DFT results

With r2SCAN, we obtain for Mg12PdCu6 (Im-3) an Im ε_inter at ħω = 3 eV of 4.6 and an Im ε_inter at ħω = 5 eV of 2.6.

Calculations on ZrTiC (C2/m) with r2SCAN yield an average interband ε₂ between 800 and 2500 nm of 30.

With r2SCAN+rVV10, we obtain for NaMn(SCN)3·3H2O (No. 147) a NN O–H separation of 0.97 angstrom, a NN C–N separation of 1.18 angstrom, a NN C–S separation of 1.63 angstrom, a NN Mn–N separation of 2.10 angstrom and a NN Na–O separation of 2.34 angstrom.

Calculations on NaCuSe3 (C2/c) with r2SCAN yield a mean atoms-in-molecules (AIM) basin volume for Na of 10.9 Å^3, a mean atoms-in-molecules (AIM) basin volume for Cu of 13.2 Å^3 and a mean atoms-in-molecules (AIM) basin volume for Se of 31.1 Å^3.

Calculations on Ti3NSe (No. 63) with r2SCAN yield an intraband plasma frequency of 3.28 eV, a root-mean-square Fermi velocity of 2.76 ×10⁵ m/s, a figure of merit ρ_0λ of 14.4 ×10⁻¹⁶ Ω m², a minimum unscreened plasma frequency of 2.71 eV, a plasma frequency along the direction where it is highest of 3.82 eV and a resistivity–mean free path product along the best axis of 11.4 ×10⁻¹⁶ Ω m².

Calculations on BaCuAl (No. 129) with r2SCAN+rVV10 yield a Ba 5d projected DOS at the Fermi level (states/eV per Ba atom) of 0.80, a Cu 3d projected DOS at the Fermi level (states/eV per Cu atom) of 0.092 and an Al 3p projected DOS at the Fermi level (states/eV per Al atom) of 0.47.

With r2SCAN+rVV10, we obtain for Hg3Br5F (No. 2) an atomic volume of 30 A^3/atom.

With r2SCAN, we obtain for Hf2Rh2Au (No. 127) a NN Hf–Rh separation of 2.64 angstrom and a NN Rh–Au separation of 2.90 angstrom.

Calculations on Pb2US4Br (No. 12) with r2SCAN+rVV10 yield a conduction-band effective mass of 10.00 m_e.

With r2SCAN, we obtain for ScTi5Ru6 (Immm) an average net Bader charge per Sc atom of 1.50 e, an average net Bader charge per Ti atom of 1.44 e and an average net Bader charge per Ru atom of -1.45 e.

With r2SCAN+U, we obtain for Sr10MnRu4O20 (I4/mmm) an atomic volume of 14 A^3/atom.

Calculations on Na2LiGdI6 (No. 5) with r2SCAN+rVV10 shifted to the HSE06 gap yield a n(0) of 1.90, a high-frequency relative permittivity of 3.60, a real refractive index (589 nm) of 1.95, a birefringence Δn at long wavelengths of 0.015, a birefringence at a wavelength of 589 nm of 0.018 and an Abbe number (ν_d) of 26.

With r2SCAN, we obtain for LiTiIrSi (No. 216) a r2SCAN band gap without spin-orbit coupling of 1.22 eV.

Calculations on SrCoB (No. 129) with r2SCAN+rVV10 yield a color coordinate L* of 66, a CIELAB a* of -1, a b* of 11 and a chroma C* of 11.

With r2SCAN, we obtain for ordered Ta0.5Nb0.5Rh (No. 123) a Ta 5d projected DOS at the Fermi level (states/eV per Ta atom) of 0.85, a Nb 4d projected DOS at the Fermi level (states/eV per Nb atom) of 1.00 and a Rh 4d projected DOS at the Fermi level (states/eV per Rh atom) of 0.40.

Calculations on Ti3TaMn2 (No. 123) with r2SCAN (remark: metallic, and in good metals electrons carry most of the heat) yield a ratio of bulk to shear moduli (K/G) of 2.62, a longitudinal speed of sound of 4.83 km s⁻¹, a speed of sound (transverse waves) of 2.43 km s⁻¹, a Debye-averaged speed of sound of 2.72 km s⁻¹, a Debye temperature θ_D of 331 K and a κ_ph,min of 0.90 W/(m K).